Calculated properties

formula & symmetry & case & theory & average DOS within approximately ±0.2 eV of the Fermi level [states/eV per atom] \\
\hline
Ti$_{3}$C$_{2}$N & #139 & fixed Zr$_{3}$C$_{2}$N cell & WC & 0.375 \\
MoNbTaSi6 & P2, #3 & - & rev-vdW-DF2 & 0.300 \\